First-principles data

orthorhombic CuNiSc (space group Cmcm) | DFT-PBEsol | Θ<sub>D</sub> (elastic): 357.2 K
monoclinic NbS<sub>3</sub>Se<sub>2</sub>Sn<sub>2</sub>Te (space group Cm) | r2SCAN+D3(BJ) | density of states N(E) averaged over approximately E<sub>F</sub> ± 0.4 eV: 0.252 states/eV per atom | enthalpy of mixing ΔH<sub>mix</sub> from the C2/m end members NbSn<sub>2</sub>S<sub>4</sub>Se<sub>2</sub> and NbSn<sub>2</sub>Te<sub>4</sub>Se<sub>2</sub>: 0.125 meV/atom
hexagonal CrMoN<sub>4</sub>Ta<sub>2</sub>(11-20) slab (space group P-6m2), t<sub>film</sub> = 5.7 Å | DFT-HSE06 | electron work function: 3.6 eV
orthorhombic AlPdPt<sub>2</sub> (space group Fmmm), neutral antisite Pd on the Pt sublattice (12-fold site), pure-element reservoirs, 32-atom supercell | DFT-r2SCAN | ΔE<sub>f</sub>: 0.1 eV
YAlC (space group Cmcm), (110) surface, 6.5 Å film | r2SCAN+SOC (remark: doubtful: it includes the strain energy of another functional's geometry) | E<sub>surf</sub>: 1.9 J/m^2
monoclinic MgS<sub>5</sub>SeZn<sub>5</sub> (space group Cm), neutral S vacancy defect (site 4 of 5), 36-atom supercell | DFT-HSE06 | calculated max. energy gap near E<sub>F</sub>: 2.859 eV | calculated highest occupied to lowest unoccupied eigenvalue gap: 2.859 eV
cubic In<sub>7</sub>Pd<sub>3</sub> (space group Im-3m) | rev-vdW-DF2 | density of states N(E) averaged over approximately E<sub>F</sub> ± 0.4 eV: 0.232 states/eV per atom
tetragonal FeGeK<sub>2</sub>Te<sub>4</sub> (space group I-42m), Fe-site Sb, site fraction 1/4 | DFT-r2SCAN | lattice constant a: 8.606 Å | c-axis lattice parameter: 7.182 Å | mean distance between the dopant and its 4 nearest neighbours: 2.963 Å | change in average atomic volume: 1.065 %
Ge3Si (space group P21/m), As substituting for Ge (site 4 of 6), 1 in 24 | DFT-r2SCAN | lattice constant a: 6.886 Å | cell length b: 3.967 Å | c-axis lattice parameter: 12.96 Å | mean distance between the dopant and its 4 nearest neighbours: 2.483 Å | change in average atomic volume: 0.445 %
monoclinic Ag<sub>2</sub>Al<sub>2</sub>CdHg<sub>3</sub>S<sub>8</sub> (space group C2) | DFT-PBEsol | formation energy per atom: -0.5 eV/atom
trigonal In<sub>2</sub>SeTe (space group P-3m1), freestanding sheet, layer count 1 | HSE06+D3 | calculated bandgap energy: 1.9 eV
RuRh2Ga3 (space group P4/mmm), (110) surface, 8.5 Å film | DFT-r2SCAN | electron work function: 4.8 eV
ScInAl2N4 (space group Pmm2) | DFT-HSE06 | calculated max. energy gap near E<sub>F</sub>: 2.883 eV | calculated highest occupied to lowest unoccupied eigenvalue gap: 2.883 eV
rhombohedral AgAuMgSr(11-20) slab (space group R3m), t<sub>film</sub> = 14.0 Å | r2SCAN+SOC (remark: doubtful: it includes the strain energy of another functional's geometry) | E<sub>surf</sub>: 0.8 J/m^2
tetragonal Ga<sub>4</sub>ScTi<sub>2</sub> (space group I4/mmm) | BEEF-vdW | density of states N(E) averaged over approximately E<sub>F</sub> ± 0.2 eV: 0.808 states/eV per atom
orthorhombic RhSiTa (space group Pnma), Ta-site Ti, site fraction 1/8 | DFT-HSE06 (remark: doubtful: the average over energy may be far from the value at the Fermi level itself, and can even change the other way) | density of states N(E) averaged over approximately E<sub>F</sub> ± 0.4 eV: 0.260 states/eV per atom